Simulation summary

Within RPBE, diffusion of the Ti self-interstitial along the (131) twin boundary in C54 TiSi2 (with a the shortest axis and c the longest) (remark: not checked against measurements) is found to have a segregation energy of the defect from the TiSi2 lattice interior (negative = trapped at the boundary) of -1.10 eV.
diffusion of the Ti vacancy along the coincidence interface of C54 TiSi2(001) with Si-terminated 3C-SiC(111) (matched at 3:7 surface cells, rotated by 10.7°, SiC strained by 1.6% and 1%, with a the shortest axis and c the longest) was studied in PBEsol (remark: the same calculation in r2SCAN missed its lab check; an idealized interface; may depend on the cell's width), where its segregation energy of the defect from the TiSi2 lattice interior (negative = trapped at the boundary) equals -1.99 eV.
Within PBEsol, diffusion of the Si self-interstitial along the coincidence interface of C54 TiSi2(001) with bcc Ta(110) (matched at 6:15 surface cells, rotated by 10.7°, Ta strained by 1.6% and 0.2%, with a the shortest axis and c the longest) (remark: the same calculation in r2SCAN missed its lab check; an idealized interface; metastable, as the host can rebuild around the defect) is found to have a segregation energy of the defect from the TiSi2 lattice interior (negative = trapped at the boundary) of -1.89 eV.